Calculated properties

compound; case; method; remark; out-of-plane E-field in the film (negative if depolarizing) [MV/cm]
a shorted capacitor of polar (Pca21) ZrO2 (001) between Ag(111) electrodes; 8 cation planes thick, fcc Ag strained to fit the film, abrupt single-domain model, polarization counted from cubic fluorite; TASK on r2SCAN+rVV10 geometries; "not checked against measurements; the electrode is strained by up to 5.3%"; 0.2
t-PbZr0.5Ti0.5O3(001) (space group P4mm) between Rh-terminated RhAl(001) electrodes in short circuit; 17 cation planes thick, ending in PbO, ordered alloy, CsCl-type RhAl strained to fit the film, abrupt single-domain model; PBEsol on r2SCAN+rVV10 geometries; "not checked against measurements; the electrode is strained by up to 5.2%"; -1.4
orthorhombic (Pca2_1) Hf0.5Zr0.5O2(001) ferroelectric capacitor with Pt(111) electrodes at zero bias; monodomain ordered-alloy ferroelectric 8 cation layers thick, fcc Pt constrained to its in-plane lattice, abrupt interfaces, polarization with respect to Fm-3m fluorite; TASK on r2SCAN+rVV10 geometries; "not checked against measurements; the electrode is strained by up to 5.7%; an electrode reconstructed"; 2.4
orthorhombic (Pca2_1) Hf0.5Zr0.5O2(001) ferroelectric capacitor with W(110) electrodes at zero bias; 8 cation planes thick, ordered alloy, bcc W strained to fit the film, abrupt single-domain model, polarization counted from cubic fluorite, with V in place of all the outermost cations and 1/2 O added for each outermost cation at its top interface, polarized toward the top interface; PBEsol on r2SCAN+rVV10 geometries; "not checked against measurements; sensitive to spin"; 4.9
(001)-oriented SrIrO3/P4mm-BaTiO3/SrIrO3 heterostructure with SrO-terminated electrodes under short-circuit boundary conditions; film: 17 cation layers, termination: TiO2, electrodes: SrIrO3 (cubic perovskite) strained to the film, model: abrupt single-domain; self-consistent HSE06 on r2SCAN+rVV10 geometries; "not checked against measurements; a hybrid is unreliable in the metal"; -2.0
shorted thin-film capacitor of wurtzite-structured Al0.67Sc0.33N(0001) with Ti-terminated TiN(111) as top and bottom electrodes; 8 cation planes thick, ordered alloy with zigzag chains of the rarer cation, rock-salt TiN strained to fit the film, abrupt single-domain model, with 1 N removed and 1 O added for each outermost cation at its top interface, polarized away from the top interface; PBEsol on r2SCAN+rVV10 geometries; "not checked against measurements; the electrode is strained by up to 5.6%"; 3.7
short-circuited Pt(111)/wurtzite AlN(0001)/Pt(111) capacitor; 8 cation planes thick, fcc Pt strained to fit the film, single domain, with 1/3 O added for each outermost cation at its top interface, polarized toward the top interface; r2SCAN+rVV10; "not checked against measurements; an electrode reconstructed; an interface reacted"; -7.5
ferroelectric Pca2_1 Hf0.5Zr0.5O2(001) film sandwiched between Ta-terminated TaN(111) electrodes under short-circuit conditions; 8 cation planes across the film, ordered alloy, misfit taken up by straining the rock-salt TaN, abrupt single-domain approximation, P measured from cubic fluorite, 1/2 O inserted per terminal cation at the top interface, upward polarization; PBEsol on r2SCAN+rVV10 geometries; "not checked against measurements; an electrode reconstructed"; 0.6